Calculated properties

Within r2SCAN+rVV10, CO2 (space group R-3c) is found to have a magnetic moment of 0.0 μB per atom.
Sr2GaO4 (space group I4/mmm) was studied in DFT-r2SCAN, where its magnetic moment equals 0.1 μB per atom.
Sn2OF2 (space group C2/m) was studied in r2SCAN+rVV10, where its magnetic moment equals 0.0 μB per atom.
Ca7GeTa12O38 (space group R3) was studied in r2SCANh, where its magnetic moment equals 0.0 μB per atom.
Within DFT-r2SCAN, CaB2C2 (space group I4/mcm) is found to have a magnetic moment of 0.0 μB per atom.
Within r2SCAN+rVV10, Ge5TeSe4 (space group Cm) is found to have a magnetic moment of 0.0 μB per atom.
FeZn2 (space group Cmcm) was studied in DFT-r2SCAN, where its magnetic moment equals 0.8 μB per atom.
Within r2SCAN+U, AlWO4 (space group C2/m) is found to have a magnetic moment of 0.0 μB per atom.
Ta3C (space group R-3m) was studied in DFT-r2SCAN, where its magnetic moment equals 0.0 μB per atom.
Within DFT-HSE06, Ag2BeSiTe4 (space group I-4) is found to have a magnetic moment of 0.0 μB per atom.
Within DFT-r2SCAN, Bi3InO6 (space group R-3) is found to have a magnetic moment of 0.0 μB per atom.
Within r2SCAN+U, Ba2YFeO5 (space group P21/c) is found to have a magnetic moment of 0.0 μB per atom.
Within DFT-r2SCAN, KPO2NH (space group R-3) is found to have a magnetic moment of 0.0 μB per atom.
Within DFT-r2SCAN, Ag8Hg4CoGe3O16 (space group C2) is found to have a magnetic moment of 0.0 μB per atom.
Within DFT-HSE06, BiIn(BO3)2 (space group C2) is found to have a magnetic moment of 0.0 μB per atom.
Ba6Sm2CoAl3O15 (space group Cc) was studied in DFT-r2SCAN (remark: 4f moments left out), where its magnetic moment equals 0.0 μB per atom.
V15CuC8 (space group Cm) was studied in DFT-r2SCAN, where its magnetic moment equals 0.0 μB per atom.
BaAu2Bi2 (space group P21/m) was studied in DFT-r2SCAN, where its magnetic moment equals 0.0 μB per atom.
2H-AgCoO2 was studied in r2SCAN+U+rVV10, where its magnetic moment equals 0.0 μB per atom.
Ti4SiC2 (space group Cmcm) was studied in DFT-r2SCAN, where its magnetic moment equals 0.0 μB per atom.
La8MgGa7O24 (space group P-1) was studied in DFT-HSE06, where its magnetic moment equals 0.0 μB per atom.
Y6Co2Ga (space group Immm) was studied in DFT-r2SCAN (remark: the magnetic order is undecided), where its magnetic moment equals 0.0 μB per atom.
Ge4SeS3 (space group P-1) was studied in r2SCAN+rVV10, where its magnetic moment equals 0.0 μB per atom.
α-Ag2S was studied in DFT (LDA), where its magnetic moment equals 0.0 μB per atom.